Computed values

beta-Ga2O3 (No. 12), Ce_Ga, octahedral Ga site, charge +1, no free-carrier scattering, 1e20 defects/cm³
functional: r2SCAN + T-matrix and Boltzmann transport
remark: this method missed its lab check on dopants that give free carriers; the defect's scattering is probably a little low; the longest shear waves are probably too slow
mean defect scattering rate of 1 THz phonons: 1.2 ns⁻¹

β-Si3N4, C_i, charge -2, no free-carrier scattering, 1e20 defects/cm³
functional: r2SCAN + T-matrix and Boltzmann transport
remark: this method missed its lab check on dopants that give free carriers; the defect's scattering is probably a little low; this method makes the pure crystal's conductivity far too high
mean defect scattering rate of 2 THz phonons: 2.6 ns⁻¹
mean defect scattering rate of 3 THz phonons: 33 ns⁻¹
mean defect scattering rate of 4 THz phonons: 65 ns⁻¹
mean defect scattering rate of 6 THz phonons: 110 ns⁻¹
mean defect scattering rate of 8 THz phonons: 130 ns⁻¹
mean defect scattering rate of 12 THz phonons: 140 ns⁻¹